Calculated properties

| compound | case | method | remark | result |
|---|---|---|---|---|
| hydrogen-passivated (2×1) reconstruction of the silicon (001) surface, outside the reaction site | reaction SiHCl3(g) → SiHCl2* + Cl* (dissociative adsorption) at the two atoms of one dimer (bare Si and bare Si), lateral cell area of 2.36 nm² | rev-vdW-DF2//r²SCAN+rVV10 | r2SCAN+rVV10 missed its lab check on barriers | activation barrier (from the adsorbed state) 0.19 eV; transition-state energy (relative to the separated reactants) -0.19 eV; reverse barrier 2.09 eV; overall barrier (largest rise from any state to a later one) 0.19 eV |
| alpha-cristobalite SiO₂ (101) surface, single silanol coverage 4.9 /nm² | reaction Hf-O-H* + SiCl4 → Hf-O-SiCl3* + HCl (next cycle's ligand exchange; following O-H* + HfCl4 → O-HfCl3* + HCl and then O-HfCl3* + H2O → O-HfCl2(OH)* + HCl and then O-HfCl2(OH)* + H2O → O-HfCl(OH)2* + HCl and then O-HfCl(OH)2* + H2O → O-Hf(OH)3* + HCl; the grafted Hf is bonded to one O and one OH of the surface), lateral cell area of 1.63 nm² | RPBE//r²SCAN+rVV10 | r2SCAN+rVV10 missed its lab check on barriers | activation barrier (from an intermediate) 0.73 eV; transition-state energy (relative to the separated reactants) 0.73 eV; reverse barrier (from an intermediate) 1.00 eV; overall barrier (largest rise from any state to a later one, desorption included) 0.82 eV |
| hydroxylated α-Al₂O₃(0001) surface (15.3 bridging OH nm⁻²) | reaction O-Hf(NEtMe)3* + H2O → O-Hf(NEtMe)2(OH)* + HNEtMe (co-reactant's ligand exchange; following O-H* + Hf(NEtMe)4 → O-Hf(NEtMe)3* + HNEtMe; the grafted Hf is bonded to one O and two OH of the surface), lateral cell area of 1.37 nm² | RPBE//r²SCAN+rVV10 | r2SCAN+rVV10 missed its lab check on barriers | activation barrier (from the adsorbed state) 0.96 eV; transition-state energy (relative to the separated reactants) 0.74 eV; reverse barrier (from the adsorbed products) 1.75 eV |
| Ge(110) surface covered with adsorbed hydrogen | reaction PH3(g) + H* → PH2* + H2(g) (exchange with a surface group; the two bonds swap partners) at a surface Ge atom, lateral cell area of 1.36 nm² | HSE06-D3(BJ)//r²SCAN+rVV10 | not checked against measurements | activation barrier (from the adsorbed state) 2.13 eV; transition-state energy (relative to the separated reactants) 1.92 eV; reverse barrier (from the adsorbed products) 2.35 eV; overall barrier (largest rise from any state to a later one, desorption included) 2.13 eV |
| otherwise H-covered Si(001)-2×1 | reaction Si3H8(g) → Si2H5* + SiH3* (dissociative adsorption) at neighbouring atoms of two dimers in one row (bare Ge and bare Ge), 2.36 nm² cell | RPBE//r²SCAN+rVV10 | r2SCAN+rVV10 missed its lab check on barriers | activation barrier (from the adsorbed state) 0.48 eV; transition-state energy (relative to the separated reactants) 0.62 eV; reverse barrier 2.00 eV; overall barrier (largest rise from any state to a later one) 0.62 eV |
| 4H-SiC(0001), otherwise H-terminated | reaction SiH3* → SiH2* + H* (decomposition of an adsorbed fragment; the group's H moves to a surface Si atom that is two bonds from its site) at two neighbouring top atoms (Si-SiH3 and bare Si), lateral cell area of 0.98 nm² | HSE06-D3(BJ)//r²SCAN+rVV10 | r2SCAN+rVV10 missed its lab check on barriers | activation barrier 0.41 eV; reverse barrier 0.59 eV |
| Co(0001) with 7.1 Cl/nm² on the terrace | etch step *CoCl2 + *Cl → CoCl3(g) (the Co is an adatom, and takes Cl from the terrace), A = 0.84 nm² per surface cell | rev-vdW-DF2//r²SCAN+rVV10 | not checked against measurements | activation barrier (from the start of the path) 0.19 eV; reverse barrier (from the adsorbed products) 0.22 eV |
| amorphous HfO2 with 6.7 OH per nm² | reaction O-H* + APTES → O-Si(OEt)2(C3H8N)* + EtOH (APTES = (3-aminopropyl)triethoxysilane), 1.19 nm² cell | r²SCAN+rVV10 | this method missed its lab check on barriers; one patch of a glass that a learned potential made | activation barrier (from the adsorbed state) 0.99 eV; transition-state energy (relative to the separated reactants) -1.10 eV |
| amorphous Si₃N₄ with 4.3×10¹⁴ cm⁻² NH₂ and 4.3×10¹⁴ cm⁻² NH | reaction N-H* + MoO2(acac)2 → N-MoO2(acac)* + Hacac (MoO2(acac)2 = bis(acetylacetonato)dioxomolybdenum) at a full inhibitor layer of acetic acid (bound by AcOH + NH2* → C2H3O2* + NH3; 4.3 per nm²), less one molecule per cell,, slab cell with a surface area of 1.16 nm² | rev-vdW-DF2//r²SCAN+rVV10 | not checked against measurements; crowded by its periodic images; its edge-sharing tetrahedra may be unusually reactive; one patch of a glass that a learned potential made; the slab has a lower form | activation barrier (from the adsorbed state) 1.57 eV |